DFT results

compound & space group & system & functional & remark & theoretical energy band gap [eV] & experiment \\
\hline
H₅NBr₂ & Imm2, #44 & 4 GPa & rVV10 & - & 4.32 & - \\
AgMnAlTe₃ (silver manganese aluminum telluride) & Cm, #8 & - & PBEsol+SOC & not the ground state & 0.29 & - \\
zinc difluoride & R3̄m, #166 & - & LDA & - & 3.74 & ZnF2 (P42/mnm): band gap 7.0 eV \\
AlPSiS & P3m1, #156 & - & r2SCAN0 & - & 2.50 & - \\
CaTeO4 & P2/c & on the lattice of CaWO4 & AM05 & - & 2.12 & - \\
GePb2Te3 & C2/m & on the lattice of GeSn2Te3 & optB88-vdW & - & 0.69 & - \\
Hf₂InN (hafnium indium nitride) & R3̄m, #166 & - & HSE03 & - & 0.00 & - \\
intermetallic Mn₂CoSn & F4̄3m, #216 & biaxially strained by +2% in the (111) plane & PBEsol+DMFT & - & 0.00 & - \\
intermetallic Nb₂Mn₃Sn & R3̄m, #166 & - & HSE06 & - & 0.00 & - \\
intermetallic Co₂LiSn & Fm3̄m, #225 & - & HSE06 & - & 0.00 & - \\
CsBi₂F₇ (cesium bismuth fluoride) & Cmmm, #65 & - & DD-RSH-CAM & - & 7.20 & - \\
CdZn₃SiO₆ & R3m, #160 & - & vdW-DF2 & - & 0.24 & - \\
InAl₂P₂As & P3m1, #156 & +4.5% (101̄0) biaxial strain, out-of-plane dimension fixed & HSE06 & - & 1.13 & - \\
rutile-type chromium dioxide & - & - & HSE06 & not the ground state; doubtful & 0.89 & - \\
BaSrPtSi (barium strontium platinum silicide) & R3m, #160 & - & r2SCAN & - & 0.00 & - \\
ordered Ta₀.₇₅Nb₀.₂₅CoGe & P4̄3m, #215 & - & OFR2 & - & 1.29 & - \\
Ga3Al2P2Sb3 & R3m & +6.75% shear strain between [11-20] and [1-100] & HSE06 & - & 0.29 & - \\
Al₃NPAs & Imm2, #44 & - & HSE06 & - & 1.21 & - \\
Ba₂NbS₂Se₂ & I4/mmm, #139 & - & r2SCAN & - & 0.00 & - \\
ordered SnSe₀.₅S₁.₅ & R3̄m, #166 & - & HSE06 & - & 1.63 & - \\
Sr₆SnSiNF & F4̄3m, #216 & - & LDA (VWN) & - & 0.00 & - \\
Hf5W & P4/mmm & - & HSE06 & - & 0.00 & - \\
aluminium niobate & Pnc2, #30 & ε_[100] = +0.8%, uniaxial & HSE06 & - & 4.74 & - \\
SiGe9 & Cm & - & GFN1-xTB (tight binding) & doubtful: the gap is so narrow that the bands may be crossed or inverted & 0.11 & - \\